DFT results

compound	case	functional	remark	quadrupole coupling C_Q of ⁷¹Ga [MHz]	field-gradient asymmetry η
low-density amorphous InGaZnO4 (4.75 g/cm³)	Ga atom (bonded to 4 O; 3.62 Å from the defect) at an O vacancy (charge +2; the missing O was bonded to 3 In and 1 Ga; nearest metals In at 2.0 Å, Ga at 2.2 Å, In at 2.4 Å, In at 2.8 Å and Zn at 3.5 Å)	DFT-r2SCAN	such values missed their lab check; a learned potential made the glass; the sign means little, as η is near 1	-25.0	0.96